Computed values

A Si atom (bonded to 1 O at 1.68 Å and 3 Si at 2.33 to 2.58 Å; 1.4 Å from the defect's centre; 0.7 Å into the Si from the interface) at an O vacancy (charge 0; 0.3 Å into the Si from the interface) in a stack of SiO2 on (001) silicon was studied in PBEsol ΔSCF on HSE06 geometries (remark: atoms' shifts narrowly missed their lab check; one small model of the interface; the frozen core made Si's shifts 12% too large in test molecules), where its core-level Si 2p binding-energy shift (relative to the mean line inside the Si without the defect) equals 1.02 eV, its initial-state part of the Si 2p shift (relative to the mean line inside the Si without the defect) equals 0.81 eV and its final-state (screening) part of the Si 2p shift (relative to the mean line inside the Si without the defect) equals 0.21 eV. Within r2SCAN ΔSCF, Pd(Si) in diamond cubic elemental silicon [Fd-3m, cubic] (charge 0, atom: Si with 3 Si at 2.36 to 2.38 Å and 1 Pd at 2.37 Å, 2.4 Å from the defect) (remark: such values missed their lab check; the ground state's spin is unsure; one k-point can split like atoms by about 0.3 eV; the frozen core may make Si's shifts 10 to 20% too large; less sure, as charge may have moved towards the hole) is found to have a core-level Si 2p binding-energy shift (relative to the perfect crystal) of 0.16 eV and a final-state (screening) part of the Si 2p shift (relative to the perfect crystal) of -0.22 eV. Within r2SCAN ΔSCF on HSE06 geometries, a Si atom (bonded to 1 H at 1.48 Å and 3 C at 1.82 to 1.92 Å; 0.8 Å into the 4H-SiC from the interface) in a stack of SiO2 on (11-20) 4H-SiC (remark: atoms' shifts narrowly missed their lab check; one small model of the interface; the frozen core made Si's shifts 12% too large in test molecules) is found to have a core-level Si 2p binding-energy shift (relative to the mean line inside the 4H-SiC) of -0.31 eV.